According to r²SCAN, an α-In2Se3-type monolayer of Ga2O3 (in a form that is polar, but stacked as AbBaC, on its own relaxed lattice) (remark: not checked against measurements) has a relative energy (polar phase set to zero) of 2.26 meV per 5-atom cell. According to r2SCAN+rVV10, a monolayer of Ga₂SeTe₂ adopting the α-In₂Se₃ structure, layer sequence Te–Ga–Te–Ga–Se from top to bottom (the polar form is the one with its fourfold metal below, lowest form kept from a search in a 2×2 cell, on the polar form's lattice, space group P1) (remark: not checked against measurements; rough, as the gap is nearly or fully closed; the gap closes away from the polar form, so it's sensitive to the k-mesh; the polar form is unstable; only roughly relaxed, and may have returned to the polar or another known form) has a relative energy (polar phase set to zero) of -209.00 meV per 5-atom cell.